[LDA] 4L-WS₂ with the stacking sequence AbA-CaC-AbA-BaB, stacking order: bottom → top, anions: uppercase (remark: not checked against measurements): lattice parameter fixed to that of the isolated monolayer = 3.131 Å, potential step (top vacuum minus bottom vacuum) = 0.7 mV, out-of-plane 2D polarization (positive upward) = 0.006 pC/m
[r²SCAN+rVV10] 5-layer stack of BN in Ab Bc Ca Bc Ab stacking, stacking order: bottom → top, anions: uppercase: lattice parameter fixed to that of the isolated monolayer = 2.498 Å, potential step (top vacuum minus bottom vacuum) = 0.0 mV, out-of-plane 2D polarization (positive upward) = 0.000 pC/m